Ag$_3$CuGe$_2$S$_4$Te$_2$ (P1) / PBEsol / polycrystalline shear modulus in the Voigt-Reuss-Hill approximation 18.54 GPa / aggregate Young's modulus Y (VRH) 50.44 GPa / max. Γ phonon freq. (computed cell) 387.0 cm-1 / formation energy referenced to the Imm2 phases of Ag$_2$GeS$_2$Te and Cu$_2$GeS$_2$Te 0.453 meV atom⁻¹ / isotropic Poisson ratio (VRH) 0.360 / aggregate compressional wave velocity V$_P$ 3.943 km s⁻¹
TlMgO$_6$I (P312), P = 8 GPa / MACE-MPA-0 (machine-learned potential) / min. optical phonon freq. at Γ (imag. as negative) 93.89 cm-1
Mg4ZnS3Se2 (R3m), +0.5% biaxial strain in the (0001) plane / r2SCAN / energy relative to the unstrained structure 0.406 meV atom⁻¹ / average in-plane stress (tensile positive) 0.553 GPa
Mg$_2$CaSb$_2$O$_8$ (P$\bar{3}$) / r2SCAN / ρ 3.651 g/cm^3 / nearest-neighbor distance averaged over all atoms 1.909 Å / unit-cell edge length a 5.593 Å / c-axis lattice parameter 7.727 Å / mean distance d$_{avg}$ of the 4 nearest atoms from the Sb site 1.875 Å
Cu$_3$Au$_3$Ti$_2$ZrHf$_3$ (Cmm2), +2.4% strain along [001], no Poisson relaxation / r2SCAN / density of states within about 0.4 eV of the Fermi energy 0.529 states/eV per atom / energy relative to the unstrained structure 6.177 meV atom⁻¹ / axial stress under uniaxial loading (tensile positive) 4.608 GPa
AlGaInBAs$_4$ (I$\bar{4}$) / LDA / theoretical direct band gap 0.774 eV
CsBrF$_2$ (R$\bar{3}$m) / r2SCAN-L / formation energy from the elements -1.88 eV per atom
WTiCAs (P$\bar{6}$m2) / r2SCAN-L / formation energy from the elements -0.50 eV per atom
WCl$_6$ (R$\bar{3}$), P = 8 GPa / rev-vdW-DF2 / theoretical band gap E$_g$ 1.12 eV
Ga$_2$ZnSe$_3$Te (P1) / PET-OMAD-S (machine-learned potential) / cell volume per atom 25.1 Å³/atom
SnB (R3m) / LDA / cell volume per atom 15.8 Å³/atom
AlB2 (P6/mmm), -0.5% uniaxial strain along [0001] / r2SCAN / unit-cell edge length a 2.994 Å / c-axis lattice parameter 3.245 Å / ρ 3.204 g/cm^3 / nearest-neighbor distance averaged over all atoms 1.942 Å / shortest B–X distance (X in the first shell) 1.728 Å / maximum first-shell bond length around boron 1.728 Å; vs experimental value: unstrained AlB2 (C32, P6/mmm): a = 3.005, c = 3.257 Å; unstrained AlB2 (hexagonal, P6/mmm): density 3.17 g/cm³ (X-ray density)
AlB2-type TiB$_2$ (P6/mmm) / r2SCAN / unit-cell edge length a 3.025 Å / c-axis lattice parameter 3.223 Å / ρ 4.519 g/cm^3 / nearest-neighbor distance averaged over all atoms 1.956 Å / average distance from Ti to its 12 nearest neighbors 2.376 Å; vs experimental value: a = 3.025, c = 3.233 Å (AlB2 type), density 4.5 g/cm³ (pore-free)
Na$_{2}$CaSnSTe$_{3}$ (No. 8) / PET-OMat-S (machine-learned potential) / formation energy from the elements -0.84 eV per atom
Ac$_2$SeSBr$_2$ (P$\bar{4}$m2) / HSE06 / theoretical band gap E$_g$ 3.83 eV
BiAg$_4$K$_2$As (Pmm2) / r2SCAN (remark: without LO-TO splitting) / maximum zone-center phonon frequency (no LO-TO splitting) 172 cm-1